{"formula": "In-Ga-Zn oxide (amorphous, 2:1:1 metal atomic ratio)", "case": "O atom (bonded to 2 In and 1 Ga at 1.80 to 2.19 Å), defect-free, melt-quenched sample 7", "xc": "r2SCAN", "remark": "such values missed their lab check; a learned potential made the glass", "¹⁷O C_Q [MHz]": 5.60, "electric-field-gradient (EFG) asymmetry η": 0.58}
{"formula": "amorphous In-Zn oxide (In:Zn = 1:1)", "case": "O atom (bonded to 3 In and 1 Zn at 2.06 to 2.36 Å), defect-free, quenched sample 2", "xc": "r2SCAN", "remark": "such values missed their lab check; a learned potential made the glass", "¹⁷O C_Q [MHz]": 1.79, "electric-field-gradient (EFG) asymmetry η": 0.87}
{"formula": "amorphous InGaZnO4 of low density (4.75 g/cm³)", "case": "O atom (bonded to 2 In, 1 Ga and 1 Zn; 3.34 Å from the defect) at an O vacancy (charge +2; the missing O was bonded to 1 In and 2 Ga; nearest metals In at 2.5 Å, Ga at 2.6 Å, Ga at 2.8 Å, Zn at 3.3 Å and Zn at 3.3 Å)", "xc": "HSE06 on r2SCAN geometries", "remark": "such values missed their lab check; a learned potential made the glass; the sign means little, as η is near 1", "¹⁷O C_Q [MHz]": 3.70}
{"formula": "amorphous In-Ga-Zn oxide (In:Ga:Zn = 1:3:2)", "case": "O atom (bonded to 2 In, 1 Ga and 1 Zn; 2.34 Å from the defect) at interstitial H (charge +1; as a hydroxyl; nearest metals Ga at 2.4 Å, Zn at 2.6 Å, In at 2.6 Å, Ga at 2.7 Å and Zn at 2.9 Å)", "xc": "LAK on r2SCAN geometries", "remark": "such values missed their lab check; a learned potential made the glass; the sign means little, as η is near 1", "¹⁷O C_Q [MHz]": -3.21}
{"formula": "In-Ga-Zn oxide (amorphous, 3:1:1 metal atomic ratio)", "case": "O atom (bonded to 2 In and 1 Ga; 3.62 Å from the defect) at interstitial H (charge -1; as a hydroxyl; nearest metals Zn at 2.3 Å, Zn at 2.4 Å, Ga at 2.5 Å, Ga at 2.6 Å and In at 2.6 Å)", "xc": "HSE06 on r2SCAN geometries", "remark": "such values missed their lab check; a learned potential made the glass; it may ionize in a larger cell; metals trap two of the electrons, and in HSE06 such forms are almost never as stable as charge +1", "¹⁷O C_Q [MHz]": 4.19}
{"formula": "amorphous In-Zn-O with In:Zn = 5:1", "case": "O atom (bonded to 3 In and 1 Zn; 3.89 Å from the defect) at an O vacancy holding one H (charge +1; as H on metal; the missing O was bonded to 4 In; nearest metals In at 2.2 Å, In at 2.3 Å, In at 2.5 Å, In at 2.7 Å and Zn at 2.9 Å)", "xc": "LAK on r2SCAN geometries", "remark": "such values missed their lab check; a learned potential made the glass", "¹⁷O C_Q [MHz]": 1.75}
{"formula": "amorphous In-Zn oxide (In:Zn = 1:3)", "case": "O atom (neighbours Zn at 1.95 Å (which has 4 O), Zn at 1.97 Å (4 O), In at 2.17 Å (6 O), In at 2.19 Å (5 O); 2.5 Å from the defect) at interstitial H (charge -1; as H on metal; nearest metals Zn at 1.8 Å, Zn at 1.9 Å, In at 2.1 Å, Zn at 2.9 Å and Zn at 3.0 Å)", "xc": "r2SCAN", "remark": "such values missed their lab check; a learned potential made the glass; usually not the lowest form at this charge", "¹⁷O C_Q [MHz]": 1.85, "electric-field-gradient (EFG) asymmetry η": 0.16}
{"formula": "In-Ga-Zn oxide (amorphous, 3:1:2 metal atomic ratio)", "case": "O atom (bonded to 1 In, 1 Ga and 3 Zn; to 1 Ga and 3 Zn without the defect; 3.02 Å from the defect) at an O vacancy (charge 0; the missing O was bonded to 1 In, 2 Ga and 1 Zn; nearest metals In at 1.7 Å, Ga at 2.0 Å, Zn at 2.1 Å, Ga at 2.2 Å and In at 3.7 Å)", "xc": "HSE06 on r2SCAN geometries", "remark": "such values missed their lab check; a learned potential made the glass; it may ionize in a larger cell", "¹⁷O C_Q [MHz]": 2.36}
{"formula": "amorphous Ga2O3 (a-Ga2O3)", "case": "O atom (bonded to 3 Ga; 3.63 Å from the defect) at an O vacancy holding one H (charge -1; as H on metal; the missing O was bonded to 3 Ga; nearest metals Ga at 1.1 Å, Ga at 1.6 Å, Ga at 2.5 Å, Ga at 3.1 Å and Ga at 3.4 Å)", "xc": "HSE06 on r2SCAN geometries", "remark": "such values missed their lab check; a learned potential made the glass; metals trap two of the electrons, and in HSE06 such forms are almost never as stable as charge +1", "¹⁷O C_Q [MHz]": 4.35}
{"formula": "amorphous In-Ga-O with In:Ga = 3:1", "case": "O atom (bonded to 4 In at 2.13 to 2.18 Å), defect-free, melt-quenched sample 1", "xc": "LAK on r2SCAN geometries", "remark": "such values missed their lab check; a learned potential made the glass; the sign means little, as η is near 1", "¹⁷O C_Q [MHz]": -1.93}
{"formula": "amorphous In-Ga-Zn oxide (In:Ga:Zn = 4:2:3)", "case": "O atom (bonded to 1 In, 1 Ga and 1 Zn; to 1 In, 2 Ga and 1 Zn without the defect; 2.93 Å from the defect) at an O vacancy (charge +2; the missing O was bonded to 3 In and 1 Ga; nearest metals In at 2.0 Å, In at 2.4 Å, In at 2.7 Å, Ga at 2.9 Å and In at 3.2 Å)", "xc": "r2SCAN", "remark": "such values missed their lab check; a learned potential made the glass", "¹⁷O C_Q [MHz]": 6.70, "electric-field-gradient (EFG) asymmetry η": 0.30}
{"formula": "In-Ga-Zn oxide (amorphous, 1:3:6 metal atomic ratio)", "case": "O atom (bonded to 2 In, 1 Ga and 1 Zn at 1.89 to 2.48 Å), defect-free, melt-quenched sample 4", "xc": "r2SCAN", "remark": "such values missed their lab check; a learned potential made the glass", "¹⁷O C_Q [MHz]": -2.36, "electric-field-gradient (EFG) asymmetry η": 0.47}
{"formula": "In-Ga-Zn oxide (amorphous, 10:1:1 metal atomic ratio)", "case": "O atom (bonded to 4 In at 2.04 to 2.56 Å), defect-free, melt-quenched sample 4", "xc": "r2SCAN", "remark": "such values missed their lab check; a learned potential made the glass", "¹⁷O C_Q [MHz]": 3.98, "electric-field-gradient (EFG) asymmetry η": 0.33}
{"formula": "In-Ga-Zn oxide (amorphous, 1:2:1 metal atomic ratio)", "case": "O atom (bonded to 2 In and 2 Ga; 3.87 Å from the defect) at an O vacancy (charge +2; the missing O was bonded to 1 In and 2 Ga; nearest metals In at 1.8 Å, Ga at 1.9 Å, Ga at 2.2 Å, Ga at 3.5 Å and Zn at 3.7 Å)", "xc": "LAK on r2SCAN geometries", "remark": "such values missed their lab check; a learned potential made the glass; includes a lasting rearrangement of the glass; the sign means little, as η is near 1", "¹⁷O C_Q [MHz]": -1.56}
{"formula": "In-Ga-Zn oxide (amorphous, 5:1:6 metal atomic ratio)", "case": "O atom (bonded to 2 In and 1 Ga; 3.89 Å from the defect) at an O vacancy holding two H (charge +2; as one H on metal and a hydroxyl; the missing O was bonded to 1 In and 3 Zn; nearest metals Zn at 1.8 Å, In at 2.0 Å, Zn at 2.4 Å, Zn at 2.4 Å and In at 3.6 Å)", "xc": "LAK on r2SCAN geometries", "remark": "such values missed their lab check; a learned potential made the glass; includes a lasting rearrangement of the glass", "¹⁷O C_Q [MHz]": 2.19}
{"formula": "amorphous In-Zn-O with In:Zn = 1:5", "case": "O atom (bonded to 2 In and 2 Zn; 1.79 Å from the defect) at interstitial H (charge +1; as a hydroxyl; nearest metals Zn at 2.4 Å, In at 2.8 Å, Zn at 2.8 Å, Zn at 2.8 Å and In at 2.9 Å)", "xc": "r2SCAN", "remark": "such values missed their lab check; a learned potential made the glass; includes a lasting rearrangement of the glass", "¹⁷O C_Q [MHz]": 2.92, "electric-field-gradient (EFG) asymmetry η": 0.73}
{"formula": "In-Ga-Zn oxide (amorphous, 5:1:3 metal atomic ratio)", "case": "O atom (bonded to 2 In and 2 Zn; 3.13 Å from the defect) at interstitial H (charge -1; as H on metal; nearest metals Zn at 1.7 Å, Zn at 1.8 Å, Zn at 1.9 Å, In at 3.3 Å and In at 3.3 Å)", "xc": "r2SCAN", "remark": "such values missed their lab check; a learned potential made the glass; usually not the lowest form at this charge", "¹⁷O C_Q [MHz]": -2.12, "electric-field-gradient (EFG) asymmetry η": 0.69}
{"formula": "In-Ga-Zn oxide (amorphous, 1:4:1 metal atomic ratio)", "case": "O atom (bonded to 1 In and 2 Ga; 2.99 Å from the defect) at interstitial H (charge -1; as H on metal; nearest metals Ga at 1.6 Å, Ga at 2.9 Å, Ga at 3.1 Å, In at 3.2 Å and In at 3.2 Å)", "xc": "r2SCAN", "remark": "such values missed their lab check; a learned potential made the glass; usually not the lowest form at this charge; includes a lasting rearrangement of the glass", "¹⁷O C_Q [MHz]": 6.73, "electric-field-gradient (EFG) asymmetry η": 0.57}
{"formula": "amorphous Ga-Zn-O with Ga:Zn = 1:1", "case": "O atom (bonded to 2 Ga and 2 Zn; 3.02 Å from the defect) at interstitial H (charge -1; as a hydroxyl; nearest metals Ga at 2.4 Å, Zn at 2.4 Å, Zn at 2.7 Å, Zn at 3.1 Å and Zn at 3.2 Å)", "xc": "LAK on r2SCAN geometries", "remark": "such values missed their lab check; a learned potential made the glass; metals trap two of the electrons, and in HSE06 such forms are almost never as stable as charge +1; includes a lasting rearrangement of the glass", "¹⁷O C_Q [MHz]": 2.73}
{"formula": "amorphous Ga-Zn oxide (Ga:Zn = 1:2)", "case": "O atom (bonded to 1 Ga and 3 Zn; 2.49 Å from the defect) at interstitial H (charge -1; as a hydroxyl; nearest metals Ga at 2.3 Å, Zn at 2.3 Å, Zn at 2.4 Å, Zn at 2.6 Å and Zn at 2.7 Å)", "xc": "LAK on r2SCAN geometries", "remark": "such values missed their lab check; a learned potential made the glass; metals trap two of the electrons, and in HSE06 such forms are almost never as stable as charge +1; includes a lasting rearrangement of the glass", "¹⁷O C_Q [MHz]": -2.38}
{"formula": "amorphous In-Ga-O with In:Ga = 2:1", "case": "O atom (bonded to 2 In and 1 Ga; 3.00 Å from the defect) at an O vacancy (charge +2; the missing O was bonded to 3 In and 1 Ga; nearest metals In at 2.1 Å, Ga at 2.1 Å, In at 2.4 Å, In at 2.7 Å and Ga at 3.1 Å)", "xc": "r2SCAN", "remark": "such values missed their lab check; a learned potential made the glass", "¹⁷O C_Q [MHz]": 4.75, "electric-field-gradient (EFG) asymmetry η": 0.33}
{"formula": "In-Ga-Zn oxide (amorphous, 2:1:3 metal atomic ratio)", "case": "O atom (bonded to 2 In, 1 Ga and 1 Zn at 1.91 to 2.38 Å), defect-free, melt-quenched sample 1", "xc": "LAK on r2SCAN geometries", "remark": "such values missed their lab check; a learned potential made the glass", "¹⁷O C_Q [MHz]": 3.51}
{"formula": "amorphous In2O3 (a-In2O3)", "case": "O atom (bonded to 4 In; 2.60 Å from the defect) at interstitial H (charge -1; as H on metal; nearest metals In at 1.8 Å, In at 1.9 Å, In at 3.2 Å, In at 3.3 Å and In at 3.4 Å)", "xc": "HSE06 on r2SCAN geometries", "remark": "such values missed their lab check; a learned potential made the glass; usually not the lowest form at this charge; includes a lasting rearrangement of the glass; the sign means little, as η is near 1", "¹⁷O C_Q [MHz]": 1.46}
{"formula": "amorphous Ga-Zn-O with Ga:Zn = 2:1", "case": "O atom (bonded to 2 Ga and 1 Zn; 2.70 Å from the defect) at an O vacancy holding one H (charge -1; as H on metal; the missing O was bonded to 2 Ga and 1 Zn; nearest metals Ga at 1.3 Å, Ga at 2.0 Å, Zn at 2.1 Å, Ga at 3.1 Å and Ga at 3.3 Å)", "xc": "LAK on r2SCAN geometries", "remark": "such values missed their lab check; a learned potential made the glass; metals trap two of the electrons, and in HSE06 such forms are almost never as stable as charge +1", "¹⁷O C_Q [MHz]": 4.53}
{"formula": "amorphous In-Ga-O with In:Ga = 1:5", "case": "O atom (bonded to 3 Ga; 3.74 Å from the defect) at interstitial H (charge +1; as a hydroxyl; nearest metals Ga at 2.5 Å, Ga at 2.5 Å, Ga at 2.7 Å, Ga at 2.8 Å and Ga at 3.1 Å)", "xc": "r2SCAN", "remark": "such values missed their lab check; a learned potential made the glass", "¹⁷O C_Q [MHz]": 5.85, "electric-field-gradient (EFG) asymmetry η": 0.45}